First-principles data

Compound	Symmetry	Method	Density [g/cm³]	Energy above competing phases [meV/atom]	Cohesive energy [eV/atom]	States at Fermi level [per eV per atom]
FeCoAl2	P4/mmm	r2SCAN	5.95	44	4.49	0.44